{"compound": "zincite (ZnO)", "system": "N_{O}-Na_{Zn}, charge +2, spin 1, about C1 symmetry, nucleus: Zn with 3 O at 1.92 to 1.94 Å and 1 N at 2.10 Å, 2.1 Å from the atom with the most spin", "method": "r²SCAN on HSE06 geometries", "remark": "the isotropic part lacks core polarization", "isotropic part of the zinc-67 hyperfine coupling [MHz]": 3.63, "⁶⁷Zn dipolar hyperfine coupling T (A∥ = a_iso + 2T) [MHz]": 3.83}